{"formula": "amorphous In-Ga-Zn oxide (In:Ga:Zn = 3:2:1)", "case": "In atom (bonded to 5 O at 2.04 to 2.17 Å), defect-free, quenched sample 8", "xc": "HSE06 on r²SCAN geometries", "remark": "such values missed their lab check, which had only other elements; a learned potential made the glass", "quadrupole coupling C_Q of ¹¹⁵In [MHz]": -225}
{"formula": "amorphous In-Ga-O with In:Ga = 2:1", "case": "In atom (with a share of the trapped electrons; neighbours O at 2.14, 2.20, 2.20 and 2.25 Å; nearest metal In at 3.13 Å; 1.84 Å from the defect) at an O vacancy (charge 0; the missing O was bonded to 4 In; nearest metals In at 1.8 Å, In at 1.9 Å, In at 2.4 Å, In at 2.5 Å and Ga at 3.5 Å)", "xc": "HSE06 on r²SCAN geometries", "remark": "such values missed their lab check, which had only other elements; a learned potential made the glass", "quadrupole coupling C_Q of ¹¹⁵In [MHz]": 174, "field-gradient asymmetry η": 0.77}